First-principles data

* Al2PdRu (No. 225): r²SCAN minimum Pd–Al interatomic distance 2.60 Å, minimum Ru–Al interatomic distance 2.60 Å
* Ta2CoZn2O8 (No. 15): r²SCAN+U elastic tensor component C46 -0.3 GPa
* hexagonal Mn3Ge: r²SCAN ⟨V_Bader⟩(Mn) 12.4 Å³, ⟨V_Bader⟩(Ge) 17.6 Å³
* ZnSr2As (No. 38): r²SCAN+rVV10 mean imaginary part of the interband dielectric function from 800 to 2500 nm 4.4